amorphous SiO2 with 4.1 OH per nm², reaction O-H* + SiH2(NHtBu)2 → O-SiH(NHtBu)2* + H2 (first ligand exchange), 1.45 nm² cell by r2SCAN+rVV10 (remark: one patch of a glass that a learned potential made) => E_HOMO − E_vac of the slab before the reaction step -8.14 eV, energy of the slab's lowest unoccupied state relative to the vacuum level before reaction -1.94 eV, outward dipole moment of the cell at the transition state relative to the unreacted surface 0.13 e Å